First-principles data

DFT-r2SCAN gives substitutional In on the Pb site (site 3 of 7) in Pb7SSe4Te2 (Fmm2, orthorhombic) (1 in 14) a c of 44.22 Å, an average of the 6 shortest interatomic distances from the doping site of 3.152 Å and a volumetric strain based on volume per atom of -0.781 %.
DFT-r2SCAN predicts that substitutional Ge on the In site in CuIn (P63/mmc, hexagonal) (1 in 12) (remark: doubtful: the cells may differ in a second way, such as a distortion that only some of them made, so their differences needn't come from the stated change) has a c of 4.134 Å and a volumetric strain based on volume per atom of -1.774 %.